Calculated properties

Within MS-PBEl, BaRu2GeP in I4mm is found to have a volume of 21 Å³ per atom. Cu2 Hg1 Se2 Te2 Zr1 in Fmm2 ((100)-plane biaxial strain: +2%) was studied in r2SCAN+D3(BJ), where its volume equals 27 Å³ per atom.